First-principles data

[PBE+D3(BJ)] Mo₂ReS₆ (Cm), -3% biaxial strain in the (001) plane: N(E) within ~0.2 eV of EF = 0.347 states/eV per atom, strain energy per atom = 17.97 meV/atom, average in-plane stress (tensile positive) = -6.831 GPa